We ran rev-vdW-DF2 on Nb_5/Ge(100)-p(2×2), clean, asymmetric dimers (unreacted with the surface) (remark: the same calculation in r2SCAN+rVV10 missed its lab check; may include a change of the surface itself; an atom lies within the surface; rests on an intact structure that is metastable against reacting with the surface; the flat form isn't level) and found that its energy of the heaped or upright form less the flat-lying form is -1.60 eV.

We ran DFT (PBEsol) on Mg_4/ZrN(100) (clean surface) (unreacted with the surface) (remark: the same calculation in r2SCAN+rVV10 missed its lab check; the program warned about an electronic state) and found that its energy of the heaped or upright form less the flat-lying form is 1.52 eV.

When Sb_2/InP(110) (clean surface) (unreacted with the surface) is calculated with r2SCAN+rVV10 (remark: this method missed its lab check), the energy of the heaped or upright form less the flat-lying form is 0.95 eV.

We ran DFT (PBEsol) on Mn 3-atom cluster supported on TiN(111) with a complete O layer occupying the next layer of N sites (unreacted with the surface) (remark: the same calculation in r2SCAN+rVV10 missed its lab check; an idealized termination) and found that its energy of the heaped or upright form less the flat-lying form is 0.59 eV.

We ran DFT (PBEsol) on supported Mg_3 cluster on bare β-phase Si3N4(0001) (unreacted with the surface) (remark: the same calculation in r2SCAN+rVV10 missed its lab check; an atom lies within the surface; the surface is metastable, as it has a lower form) and found that its energy of the heaped or upright form less the flat-lying form is 0.77 eV.

We ran DFT (PBEsol) on Au_5 cluster on 1L-MoTe2 (unreacted with the surface) (remark: the same calculation in r2SCAN+rVV10 missed its lab check; the program warned about an electronic state; the flat form isn't level) and found that its energy of the heaped or upright form less the flat-lying form is 0.12 eV.

We ran RPBE on Re_5 cluster on the clean distorted cubic TaN(100) surface (unreacted with the surface) (remark: the same calculation in r2SCAN+rVV10 missed its lab check; rests on an intact structure that is metastable against reacting with the surface; a soft, vacancy-free slab, unlike the real crystal; the flat form isn't level) and found that its energy of the heaped or upright form less the flat-lying form is -0.87 eV.

We ran DFT (PBEsol) on a 4-atom Zn cluster on hydroxylated monoclinic HfO2(-111), with 2.3 terminal OH and 2.3 bridging OH per nm² (unreacted with the surface) (remark: the same calculation in r2SCAN+rVV10 missed its lab check) and found that its energy of the heaped or upright form less the flat-lying form is -0.36 eV.

We ran DFT (PBEsol) on a 4-atom Nb cluster on a free monolayer of MoS2, with one top S in 16 missing (unreacted with the surface) (remark: the same calculation in r2SCAN+rVV10 missed its lab check; rests on an intact structure that is metastable against reacting with the surface; the flat form isn't level) and found that its energy of the heaped or upright form less the flat-lying form is 0.76 eV.

When Mg 2-atom cluster on dimerized Si(100)-(2×1) carrying a single H on every dimer atom (unreacted with the surface) is calculated with HSE06+D3(BJ)//r2SCAN+rVV10 (remark: the same calculation in r2SCAN+rVV10 missed its lab check), the energy of the heaped or upright form less the flat-lying form is 0.17 eV.

When a 4-atom Zn cluster on hydroxylated α-Al2O3(0001), with 15.3 bridging OH per nm² (unreacted with the surface) is calculated with rev-vdW-DF2 (remark: the same calculation in r2SCAN+rVV10 missed its lab check; the flat form isn't level), the energy of the heaped or upright form less the flat-lying form is -0.31 eV.

We ran DFT (PBEsol) on Bi_3 cluster on 1L-MoSe2 (unreacted with the surface) (remark: the same calculation in r2SCAN+rVV10 missed its lab check) and found that its energy of the heaped or upright form less the flat-lying form is 1.26 eV.

We ran RPBE on Sn_4 cluster adsorbed on Ir(111) (unreacted with the surface) (remark: the same calculation in r2SCAN+rVV10 missed its lab check) and found that its energy of the heaped or upright form less the flat-lying form is 1.74 eV.

When a 5-atom Rh cluster on α-cristobalite SiO2(101) with 2.4 OSiMe3 and 2.4 OH per nm² (unreacted with the surface) is calculated with DFT (PBEsol) (remark: the same calculation in r2SCAN+rVV10 missed its lab check; may include a change of the surface itself; an atom lies within the surface; rests on an intact structure that is metastable against reacting with the surface; the flat form isn't level), the energy of the heaped or upright form less the flat-lying form is -0.92 eV.

We ran HSE06+D3(BJ)//r2SCAN+rVV10 on a cluster of 2 aluminum atoms on an octahedrally coordinated (1T) HfS2 monolayer (unreacted with the surface) (remark: the same calculation in r2SCAN+rVV10 missed its lab check; the program warned about an electronic state) and found that its energy of the heaped or upright form less the flat-lying form is 0.56 eV.

When Sn_6 cluster adsorbed on Rh(111) (unreacted with the surface) is calculated with r2SCAN+rVV10 (remark: this method missed its lab check; a larger cell may hold a lower, longer shape; the program warned about an electronic state; the slab's magnetism may be an artefact), the energy of the heaped or upright form less the flat-lying form is 1.91 eV.